| formula | space group | case | method | result | measured |
|---|---|---|---|---|---|
| O3 Pt1 Zn1 | Cmmm | - | r2SCAN-L | computed minimum direct energy gap 0.637 eV | - |
| β-quartz-type AlPO₄ | - | - | GW (G0W0@HSE06) | computed minimum direct energy gap 9.359 eV | - |
| C6H4BCl3N2S | C2/m | - | PBEsol+D3(BJ) | computed minimum direct energy gap 2.044 eV | - |
| As1 Cu1 Li2 S4 | I-42m | - | HSE06 | computed minimum direct energy gap 2.284 eV; directionally averaged hole effective mass (harmonic mean) 1.167 m₀ | - |
| wurtzite ZnSe | P63mc | - | PBEsol | computed minimum direct energy gap 1.282 eV | band gap 2.8 eV (wurtzite) |
| Pb1 S1 | Amm2 | +0.5% biaxial strain parallel to (001) | HSE06 | computed minimum direct energy gap 1.249 eV; elastic strain energy -0.078 meV/atom; average in-plane normal stress (+ tensile, − compressive) 0.115 GPa | unstrained Pb1 S1 (rocksalt, Fm-3m): smallest direct gap 0.41 eV (300 K, direct) |
| Ca6 P5 Sb1 | P31m | - | r2SCAN+D3(BJ) | computed minimum direct energy gap 1.304 eV | - |
| C₄H₅N₃O₅ | P-1 | -1.5% biaxial strain parallel to (001) | HSE06+D3 | computed minimum direct energy gap 3.772 eV | - |